Simulation summary

According to DFT-PBEsol, triclinic MnPbF₆ [P1̄, No. 2] (constrained to the MnSnF₆ lattice) has an average nearest-neighbor distance of 1.889 Å and a ⟨d⟩ from the Pb site to its 6 NNs of 2.446 Å. At the DFT-r2SCAN level, monoclinic Zn₄S₂SeTe [Pm, No. 6] (+1.6% [100] uniaxial strain, lateral dimensions fixed) shows an average nearest-neighbor distance of 2.404 Å, a shortest Te–X distance (X in the first shell) of 2.587 Å and a longest Te–neighbour distance in the first coordination sphere of 2.637 Å. According to DFT-r2SCAN, cubic Ni₃In [Pm3̄m, No. 221] (+2% [110] uniaxial strain, lateral dimensions fixed) has an average nearest-neighbor distance of 2.615 Å, a shortest Ni–X distance (X in the first shell) of 2.615 Å and a longest Ni–neighbour distance in the first coordination sphere of 2.668 Å. According to DFT-r2SCAN, rhombohedral BaSrF₂ [R3̄m, No. 166] (+3% biaxial strain in (0001), no Poisson relaxation) has an average nearest-neighbor distance of 2.528 Å, a shortest Ba–X distance (X in the first shell) of 2.785 Å and a longest Ba–neighbour distance in the first coordination sphere of 2.785 Å. According to DFT-r2SCAN, tetragonal CaMgZn₂Al [I4̄m2, No. 119] (remark: doubtful: two programs disagree under PBEsol) has an average nearest-neighbor distance of 2.697 Å and a c lattice constant of 11.23 Å. According to DFT-r2SCAN, Zr3In3Al2 [P-62m] (on the lattice of Ti3In3Al2) has an average nearest-neighbor distance of 2.802 Å and a ⟨d⟩ from the Zr site to its 12 NNs of 2.955 Å. According to r²SCAN+rVV10, Sn3GeSe4 [Pm] (-2.25% uniaxial strain along [010], other dimensions held) has an average nearest-neighbor distance of 2.671 Å, a shortest Se–X distance (X in the first shell) of 2.549 Å and a longest Se–neighbour distance in the first coordination sphere of 2.799 Å. At the DFT-HSE06 level, tetragonal Na₂InAlSe₄ [I4̄, No. 82] (constrained to the Ag₂InAlSe₄ lattice) shows an average nearest-neighbor distance of 2.475 Å and a ⟨d⟩ from the Na site to its 4 NNs of 2.727 Å. According to DFT-r2SCAN, tetragonal Ba₁₀CaLa [I4/mmm, No. 139] (+2% biaxial strain in (100), no Poisson relaxation) has an average nearest-neighbor distance of 4.250 Å, a shortest La–X distance (X in the first shell) of 4.115 Å and a longest La–neighbour distance in the first coordination sphere of 4.177 Å. According to DFT-PBEsol, rhombohedral Lu₂SnSe [R3̄m, No. 166] (constrained to the La₂SnSe lattice) has an average nearest-neighbor distance of 3.113 Å and a ⟨d⟩ from the Lu site to its 6 NNs of 3.133 Å. According to DFT-r2SCAN, hexagonal InZrAg [P6₃/mmc, No. 194] (constrained to the MgZrAg lattice) has an average nearest-neighbor distance of 2.833 Å and a ⟨d⟩ from the In site to its 11 NNs of 3.013 Å. At the DFT-PBEsol level, orthorhombic La₂AuGe [Amm2, No. 38] (constrained to the La₂RhGe lattice) shows an average nearest-neighbor distance of 2.835 Å and a ⟨d⟩ from the Au site to its 9 NNs of 3.012 Å.